The (110) surface of Sr3LaAl2Ta2O12 [Pn-3m] was studied in r²SCAN, where its surface energy equals 1.3 J/m².
Within HSE, GdAg8Hg15ZnB7Se32 [P2, no. 3] is found to have a computed band gap of 0.9 eV.
AcCuTeS [P21/c] was studied in r²SCAN+rVV10, where its net magnetic moment equals 0.0 μB per atom.
Ba3SnSe3S [R3m, no. 160] was studied in G0W0 from r²SCAN (with r²SCAN's spin-orbit coupling added), where its computed least direct gap by G0W0 with spin-orbit coupling equals 2.14 eV and its computed excess of the least direct gap over the band gap by G0W0 with spin-orbit coupling equals 0.00 eV.
Ca6ZrO8 [Fm-3m, no. 225] was studied in r²SCAN, where its volume equals 14 Å³ per atom.
Sr2V3O9 [Cc, no. 9] was studied in r²SCAN+U, where its volume equals 13 Å³ per atom.
SnSiO3 [P2/c] was studied in r²SCAN, where its volume equals 13 Å³ per atom.
Within HSE, Sm4Cd2PdPtO12 [P-1, no. 2] (remark: 4f levels left out) is found to have a computed band gap of 2.6 eV.
Zn3WO6 [Pa-3] was studied in r²SCAN, where its density equals 6.55 g/cm³, its energy above competing phases equals 69 meV/atom and its cohesive energy equals 4.81 eV/atom.
Within r²SCAN+rVV10, Ca2IrAs [Cmcm, no. 63] is found to have a formation energy of -0.9 eV per atom.
V7Te [Fd-3m, no. 227] was studied in r²SCAN (remark: the magnetic order is undecided), where its net magnetic moment equals 0.1 μB per atom.
Na10TaGaP6 [Pc, no. 7] was studied in r²SCAN, where its volume equals 22 Å³ per atom.
Within r²SCAN, Hg3Pt2Ir3Te6 [Cmcm, no. 63] is found to have a volume of 24 Å³ per atom.
zeta-V2O5 [C2/m, no. 12] was studied in r²SCAN, where its net magnetic moment equals 0.0 μB per atom.
Within the study of a defect in HSE06 (with r²SCAN+rVV10's lattice and size correction), interstitial H in CsTmCdTe3 [Cmcm] (remark: 4f levels left out) is found to have a defect's acceptor level by HSE06, above the valence-band top of 1.07 eV, a defect's deepest level by HSE06, from the nearer band edge of 1.07 eV, an interstitial hydrogen's donor level below the conduction-band bottom, by HSE06 of 1.14 eV and a formation energy of interstitial H⁺ at the valence-band top, from H2 gas, by HSE06 of 0.98 eV.
Si on P's site in GaAl5P6 [P31m] was studied in the study of a defect (r²SCAN+rVV10, against HSE06's band edges, with one trapped carrier's self-interaction removed), where its defect's formation energy in mid-gap, under the growth that favours it equals 1.34 eV.